Computed values

OH-terminated α-cristobalite SiO₂(101) with 4.9 single Si-OH groups per nm², band of the rock of CH3 bonded to C (mixed with the wag of CH2 bonded to C and Zn; C-C stretch of CH3 bonded to C; the lower in wavenumber of 2 such; one mode per cell) at the reacting site after the step O-SiMe3* + ZnEt2 → O-ZnEt* + SiMe3Et (earlier: SiMe3(NMe2) binds at O-H and loses NMe2 as HNMe2), supercell cross-section 1.6 nm² by r2SCAN+rVV10 (remark: not checked against measurements; the product may have lower forms) -> infrared band strength per cell for out-of-plane polarisation 2.7 km/mol